DFT results

[dielectric-dependent r2SCAN hybrid on r2SCAN geometries] Si (Fd-3m), interstitial Cr at the 30° Shockley partial, Burgers vector 1/6⟨112⟩, line along ⟨110⟩, glide plane (111), core structure: glide set, with its core atoms paired along the line, one defect per 15.4 Å of line (remark: the same calculation in r2SCAN missed its lab check): Eb to the dislocation (q = +1, Eb > 0 attractive) = 0.49 eV
[HSE06 on r2SCAN geometries] GaAs (F-43m), Cr on Ga's site at the Ga core of the 90° Shockley partial, Burgers vector 1/6⟨112⟩, line along ⟨110⟩, glide plane (111), core structure: glide set, with the double-period reconstruction, one defect per 16.0 Å of line (remark: the same calculation in r2SCAN missed its lab check in Si; includes the potential of a charged line, which depends on the cell): segregation energy from the bulk (charge state -1) to the dislocation core (charge state +1), Fermi level at mid-gap, sign chosen so that positive means attraction = 0.71 eV, Eb to the dislocation (q = +1, Eb > 0 attractive) = 1.36 eV, Eb to the dislocation (q = -1, Eb > 0 attractive) = 0.50 eV
[RPBE on PBEsol geometries] Mo (Im-3m, No. 229), Ti on Mo's site at the 1/2⟨111⟩ edge dislocation, slip vector 1/2⟨111⟩ on (110), line sense along ⟨112⟩, one defect per 7.7 Å of dislocation length (remark: the same calculation in r2SCAN missed its lab check in other metals): segregation energy to the dislocation, sign chosen so that positive means attraction = 0.14 eV
[r2SCAN on PBEsol geometries] Rh (Fm-3m, No. 225), P on Rh's site at the 1/2⟨110⟩ 60° dislocation, slip vector 1/2⟨110⟩ on (111), line sense along ⟨110⟩, one defect per 8.0 Å of dislocation length (remark: this method missed its lab check in other metals): segregation energy to the dislocation, sign chosen so that positive means attraction = 0.95 eV
[HSE06 on r2SCAN geometries] SiC (P6₃mc, No. 186), In on Si's site at the C core of the basal 30° Shockley partial, 4H polytype, Burgers vector 1/3⟨1-100⟩, line along ⟨11-20⟩, glide plane (0001), core structure: glide set, with its core atoms paired along the line, one defect per 12.3 Å of line (remark: the same calculation in r2SCAN missed its lab check in Si): Eb to the dislocation (Eb > 0 attractive), EF − E_VBM = 0.46 eV = 1.49 eV, Eb to the dislocation (Eb > 0 attractive), EF − E_VBM = 2.39 eV = 0.92 eV
[dielectric-dependent r2SCAN hybrid on r2SCAN geometries] GaN (P63mc), As on N's site at the threading mixed (a+c) dislocation, Burgers vector 1/3⟨11-23⟩, line along [0001], glide plane (1-100), lowest core structure found, one defect per 10.4 Å of line (remark: the same calculation in r2SCAN missed its lab check in Si; the core shifts or is rebuilt, so it depends on the defects' spacing; may not be converged with the cell's size): Eb to the dislocation (q = 0, Eb > 0 attractive) = 4.22 eV
[RPBE on PBEsol geometries] W (Im-3m, No. 229), Sn on W's site at the 1/2⟨111⟩ screw dislocation, dislocation with b = 1/2⟨111⟩ lying along ⟨111⟩, defect–image distance 8.2 Å along the line (remark: the same calculation in r2SCAN missed its lab check): segregation energy to the dislocation, sign chosen so that positive means attraction = 0.80 eV
[DFT (PBEsol)] Ru (P63/mmc), interstitial F at the prismatic ⟨a⟩ edge dislocation, Burgers vector 1/3⟨11-20⟩, line along [0001], glide plane (1-100), one defect per 8.5 Å of line (remark: the same calculation in r2SCAN missed its lab check in other metals): segregation energy to the dislocation, sign chosen so that positive means attraction = 3.80 eV
[DFT (PBEsol)] Ir (Fm-3m, No. 225), Pt on Ir's site at the 1/2⟨110⟩ edge dislocation, slip vector 1/2⟨110⟩ on (111), line sense along ⟨112⟩, one defect per 9.4 Å of dislocation length (remark: the same calculation in r2SCAN missed its lab check in other metals): segregation energy to the dislocation, sign chosen so that positive means attraction = 0.34 eV
[r2SCAN meta-GGA] GaP (F-43m, No. 216), Mn on Ga's site at the P core of the 30° Shockley partial, Burgers vector 1/6⟨112⟩, line along ⟨110⟩, glide plane (111), core structure: glide set, with its core atoms paired along the line, one defect per 15.4 Å of line (remark: this method missed its lab check in Si): Eb to the dislocation (q = 0, Eb > 0 attractive) = 0.77 eV
[dielectric-dependent r2SCAN hybrid on r2SCAN geometries] ZnO (P6₃mc, No. 186), N on O's site at the threading screw (c-type) dislocation, b = [0001], u = [0001], lowest-energy core of those found, linear defect density 1/(10.4 Å) (remark: the same calculation in r2SCAN missed its lab check in Si): segregation energy from the bulk (charge state 0) to the dislocation core (charge state +2), Fermi level at mid-gap, sign chosen so that positive means attraction = 1.75 eV
[RPBE on PBEsol geometries] Al (Fm-3m, No. 225), W on Al's site at the 1/2⟨110⟩ edge dislocation, slip vector 1/2⟨110⟩ on (111), line sense along ⟨112⟩, one defect per 9.8 Å of dislocation length (remark: the same calculation in r2SCAN missed its lab check; only the best place tried, as it's hardly bound or is repelled): segregation energy to the dislocation, sign chosen so that positive means attraction = -0.04 eV
[HSE06 on r2SCAN geometries] InP (F-43m, No. 216), Si on In's site at the P core of the 30° Shockley partial, Burgers vector 1/6⟨112⟩, line along ⟨110⟩, glide plane (111), core structure: glide set, with its core atoms paired along the line, one defect per 16.7 Å of line (remark: the same calculation in r2SCAN missed its lab check in Si; includes the potential of a charged line, which depends on the cell): Eb to the dislocation (q = +1, Eb > 0 attractive) = 0.24 eV
[r2SCAN on PBEsol geometries] Cu (Fm-3m, No. 225), Au on Cu's site at the 1/2⟨110⟩ 60° dislocation, slip vector 1/2⟨110⟩ on (111), line sense along ⟨110⟩, one defect per 7.6 Å of dislocation length (remark: this method missed its lab check): segregation energy to the dislocation, sign chosen so that positive means attraction = 0.27 eV
[r2SCAN on PBEsol geometries] Ta (Im-3m, No. 229), Ru on Ta's site at the 1/2⟨111⟩ edge dislocation, slip vector 1/2⟨111⟩ on (110), line sense along ⟨112⟩, one defect per 8.0 Å of dislocation length (remark: this method missed its lab check): segregation energy to the dislocation, sign chosen so that positive means attraction = 0.24 eV